hexagonal La2O3 in P-3m1, nickel replacing lanthanum, charge -2, spin 1/2, about C1 symmetry, nucleus: La with 7 O at 2.33 to 2.98 Å, 3.51 Å from the atom with the most spin, mean of 2 alike
functional: HSE06
remark: hardly checked against measurements for such a metal; the isotropic part lacks core polarization
principal ¹³⁹La hyperfine coupling of smallest magnitude: -5.44 MHz
lanthanum-139 principal hyperfine constant A2 (second largest in magnitude): -6.87 MHz
principal ¹³⁹La hyperfine coupling of largest magnitude: -7.11 MHz